| Compound | Symmetry | Theory | Fermi-level density of states [per eV per atom] |
|---|---|---|---|
| tetragonal As1 Pd5 Tl1 | P4/mmm | r2SCAN | 0.155 |
| GdSnTe | P4/nmm | r2SCAN | 0.453 |